Simulation summary

formula	symmetry	case	theory	remark	result	observed
51R-SiC	-	-	r2SCAN meta-GGA	-	static dielectric constant 10.0	SiC (6H, P63mc): static permittivity = 9.7 (298 K)
MgNiSi2O6	#15	-	r²SCAN+U	without LO-TO splitting	highest zone-center phonon 1052 cm-1	-
Ge2OF4	#9	-	r²SCAN and r²SCAN+rVV10	signs depend on the cell's orientation	electrons' part of the Pockels coefficient (r33) -0.24 pm/V; electrons' part of the Pockels coefficient (r11) -0.22 pm/V; electrons' part of the Pockels coefficient (r62) 0.48 pm/V; electrons' part of the Pockels coefficient (r53) -0.07 pm/V; electrons' part of the Pockels coefficient (r13) 0.71 pm/V; electrons' part of the Pockels coefficient (r42) -0.06 pm/V	-
Mg2ZnBi2	#72	at 300 K	r²SCAN+rVV10	-	median free path (heat carriers) 30 nm; median speed (heat carriers) 1.5 km/s; median lifetime (heat carriers) 17 ps	-
kalsilite (KAlSiO4)	P63	-	r2SCAN meta-GGA	-	energy above hull 0.0 meV/atom; cohesive energy 5.95 eV/atom; density 2.61 g/cm³	density = 2.61 g/cm³ (kalsilite, hexagonal, specific gravity of mineral)
TiRhAs	#62	-	r2SCAN meta-GGA	-	rms displacement along one axis at 298 K (Ti) 0.073 Å; rms displacement along one axis at 298 K (Rh) 0.069 Å; rms displacement along one axis at 298 K (As) 0.066 Å	-
Sr5Si2N6	#15	-	r2SCAN meta-GGA	-	vibrational free energy (50 K) 64 meV/atom; vibrational free energy (100 K) 62 meV/atom; vibrational free energy (200 K) 50 meV/atom; vibrational free energy (298 K) 30 meV/atom; vibrational free energy (600 K) -67 meV/atom; vibrational free energy (1000 K) -250 meV/atom	-
NbRhGe	#216	-	r2SCAN meta-GGA	-	mean on site force constant (Nb) 237 N/m; mean on site force constant (Rh) 240 N/m; mean on site force constant (Ge) 157 N/m	-
CuBe2GaTe4	#121	electrons	HSE06 + spin-orbit coupling	-	Seebeck coefficient at 900 K (doping 1e+18 per cm³) -514 μV/K; Seebeck coefficient at 900 K (doping 1e+19 per cm³) -319 μV/K; Seebeck coefficient at 900 K (doping 1e+20 per cm³) -153 μV/K	-
Ag3VSe2S2	#35	-	r²SCAN+rVV10 and r²SCAN	signs depend on the cell's orientation	piezoelectric strain coefficient (d15) 18.4 pC/N; piezoelectric strain coefficient (d24) -18.3 pC/N; piezoelectric strain coefficient (d31) 7.4 pC/N; piezoelectric strain coefficient (d32) -6.3 pC/N; piezoelectric strain coefficient (d33) 0.1 pC/N	-
BaZrN2	#129	at 600 K	r2SCAN meta-GGA	-	lattice thermal conductivity within one 100 nm grain (a) 2.6 W/(m K); lattice thermal conductivity within one 100 nm grain (b) 2.6 W/(m K); lattice thermal conductivity within one 100 nm grain (c) 1.5 W/(m K)	-
HfRuIrGa	#216	-	r2SCAN meta-GGA	-	mean phonon frequency (Hf) 150 cm-1; mean phonon frequency (Ru) 185 cm-1; mean phonon frequency (Ir) 135 cm-1; mean phonon frequency (Ga) 171 cm-1	-
Ru2SbAs3	Pm	-	r2SCAN meta-GGA	-	largest longitudinal e 0.19 C/m²; largest longitudinal d 0.7 pC/N; largest shear d 1.6 pC/N; size of hydrostatic d 0.6 pC/N; largest longitudinal g 2.3 mV m/N; largest thickness coupling k2 0.0 %	-
2H-CuScO2	-	Sc 2p3/2 core level	HSE06 hybrid DFT	-	binding energy from the valence band top 399.34 eV	-
orthorhombic Dy2TiO5	-	-	r2SCAN meta-GGA	-	electronic permittivity 4.17; ionic permittivity 10.5; refractive index 2.04; birefringence 0.038; reflectance below the gap 0.117; electronic polarisability 13.1 Å³ per formula unit	-
AgCuIn2Se4	I-42m	holes	r²SCAN + spin-orbit coupling	The undoped crystal's own electrons and holes change the coefficient by 10 μV/K or more up to 10¹⁹ per cm³ at 300 K, up to 10²⁰ at 600 K and up to 10²⁰ at 900 K, and the second set's often at heavier doping and lower temperature too. Those values, of which some even have their sign reversed, hang on the gap, and on giving electrons and holes the same relaxation time. r2SCAN usually makes a gap too narrow. HSE06 gives these bands a gap of 0.59 eV	Seebeck coefficient at 300 K (doping 1e+18 per cm³) -45 μV/K; Seebeck coefficient at 300 K (doping 1e+19 per cm³) 198 μV/K; Seebeck coefficient at 300 K (doping 1e+20 per cm³) 159 μV/K; Seebeck coefficient at 300 K (doping 1e+21 per cm³) 63 μV/K	-
ordered Ba3Sb0.5P1.5	#11	at 600 K	r²SCAN+rVV10	-	cubic forces at classical thermal displacements percent of harmonic 29; four phonon percent of heat carrying phonons scattering 10; tunnelling percent of conductivity 33	-
ordered Mg0.5Cd0.5O	#8	at 300 K	r2SCAN meta-GGA	-	cubic forces at classical thermal displacements percent of harmonic 21; four phonon percent of heat carrying phonons scattering 9; tunnelling percent of conductivity 1	-
Y2AgBiO6	#146	-	HSE06 hybrid DFT	-	electronic permittivity 4.24; refractive index 2.06; birefringence 0.058; reflectance below the gap 0.120; electronic polarisability 18.3 Å³ per formula unit	-
CsErS2	R-3m	at 600 K	r²SCAN+rVV10	-	cubic forces at classical thermal displacements percent of harmonic 28; four phonon percent of heat carrying phonons scattering 21; tunnelling percent of conductivity 5	-
Tl2MnF5·H2O	Cmcm	-	r²SCAN+U+rVV10	-	formation energy -2.06 eV/atom	-
ordered Sn0.25Ge0.25Si0.5	#122	electrons	HSE06 + spin-orbit coupling	-	Seebeck coefficient at 600 K (doping 1e+18 per cm³) -581 μV/K; Seebeck coefficient at 600 K (doping 1e+19 per cm³) -386 μV/K; Seebeck coefficient at 600 K (doping 1e+20 per cm³) -211 μV/K; Seebeck coefficient at 600 K (doping 1e+21 per cm³) -94 μV/K	-
CaU(PO4)2	#62	-	r²SCAN+U and HSE06	-	electronic permittivity 3.18; ionic permittivity 7.25; refractive index 1.78; birefringence 0.106; reflectance below the gap 0.079; electronic polarisability 15.0 Å³ per formula unit	-
CdIn4As4Se	#160	electrons	r²SCAN + spin-orbit coupling	The undoped crystal's own electrons and holes change the coefficient by 10 μV/K or more up to 10¹⁸ per cm³ at 600 K and up to 10¹⁸ at 900 K, and the second set's often at heavier doping and lower temperature too. Those values hang on the gap, and on giving electrons and holes the same relaxation time. r2SCAN usually makes a gap too narrow. HSE06 gives these bands a gap of 0.35 eV	Seebeck coefficient at 600 K (doping 1e+18 per cm³) -113 μV/K; Seebeck coefficient at 600 K (doping 1e+19 per cm³) -70 μV/K	-
PbS	Pm-3m	-	r²SCAN + spin-orbit coupling	The undoped crystal's own electrons and holes change the coefficient by 10 μV/K or more up to 10²¹ per cm³ at 300 K, up to 10²¹ at 600 K and up to 10²¹ at 900 K, and the second set's often at heavier doping and lower temperature too. Those values hang on the overlap, and on giving electrons and holes the same relaxation time. r2SCAN can close a real gap. HSE06 gives these bands no gap	undoped carriers of each sign (300 K) 9.4e+20 per cm³; undoped carriers of each sign (600 K) 9.8e+20 per cm³; undoped carriers of each sign (900 K) 1e+21 per cm³	-
Sr3TiGe2O9	#164	at 300 K	r2SCAN meta-GGA	-	lattice thermal conductivity 8.4 W/(m K); isotopically pure lattice thermal conductivity 8.4 W/(m K); lattice thermal conductivity in 100 nm grains 6.5 W/(m K); lattice thermal diffusivity 2.9 mm²/s; isochoric heat capacity 2.89 MJ/(m³ K); heat capacity weighted anharmonic linewidth percent of frequency 2.5	-
Tl3BS3	#11	-	r2SCAN meta-GGA	-	mean on site force constant (Tl) 27 N/m; mean on site force constant (B) 280 N/m; mean on site force constant (S) 132 N/m	-
PrAuGe	#186	-	r²SCAN + spin-orbit coupling	The undoped crystal's own electrons and holes change the coefficient by 10 μV/K or more up to 10²¹ per cm³ at 300 K, up to 10²¹ at 600 K and up to 10²¹ at 900 K, and the second set's often at heavier doping and lower temperature too. Those values, of which some even have their sign reversed, hang on the overlap, and on giving electrons and holes the same relaxation time. r2SCAN can close a real gap. In the DFT code and without spin-orbit coupling, HSE06 gives these bands no gap	undoped Seebeck coefficient with scattering by density of states (300 K) 33 μV/K; undoped Seebeck coefficient with scattering by density of states (600 K) 75 μV/K; undoped Seebeck coefficient with scattering by density of states (900 K) 79 μV/K	-
gamma-Fe2WO6	-	at 600 K	r²SCAN+U	-	lattice thermal conductivity within one 100 nm grain (a) 2.4 W/(m K); lattice thermal conductivity within one 100 nm grain (b) 1.7 W/(m K); lattice thermal conductivity within one 100 nm grain (c) 2.9 W/(m K)	-
CaAu2Si2	I4/mmm	-	r2SCAN meta-GGA	-	electron phonon coupling lambda 0.38; three lowest branches share of lambda 32 %; superconducting temperature 0.13 K; superconducting temperature anisotropic 0.20 K; superconducting temperature by McMillan's formula 0.17 K; superconducting temperature by Allen and Dynes formula 0.17 K	-
Cd3ZnS4	P-43m	-	r2SCAN meta-GGA	-	mean longitudinal polar phonon 37 meV	-
K2SmMoO4(PO4)	Ibca	-	r2SCAN meta-GGA	-	mean phonon frequency (K) 111 cm-1; mean phonon frequency (Sm) 148 cm-1; mean phonon frequency (Mo) 286 cm-1; mean phonon frequency (P) 646 cm-1; mean phonon frequency (O) 458 cm-1	-